Pb2SnTiO6 [P4/mmm, no. 123] by PBE+rVV10L (remark: doubtful: it includes the strain energy of another functional's geometry) -> ΔHf -1.9 eV/atom
Cd2STe [R-3m, no. 166] by SCAN (remark: doubtful: it includes the strain energy of another functional's geometry) -> ΔHf -0.4 eV/atom
Ni6GaSn [P-6m2] by PBE -> ΔHf -0.2 eV/atom
Ba2SbNbO6 [P4/mmm] by PBE -> ΔHf -2.4 eV/atom
In4Ga2NAs5 [C2] by PBEsol -> ΔHf -0.1 eV/atom
CdCrSSe [R3m, no. 160] by PBEsol -> ΔHf -0.4 eV/atom
AgCd2InS4 [Pmn21] by LDA (remark: doubtful: it includes the strain energy of another functional's geometry) -> ΔHf -0.6 eV/atom
TlMnF4 [P-43m] by PBEsol -> ΔHf -1.9 eV/atom